Computed values

At the r2SCAN+U+rVV10 level, monoclinic FeNbO4 (C2/m) shows an enthalpy of formation of -2.45 eV per atom. According to HSE06, orthorhombic BaYbHf2O6 (Pmc21) has an enthalpy of formation of -3.40 eV per atom. At the r2SCAN+U level, CsRb2MnO4 (I-42m) shows an enthalpy of formation of -1.74 eV per atom. According to r²SCAN, YAuGe (P63mc) has an enthalpy of formation of -0.85 eV per atom.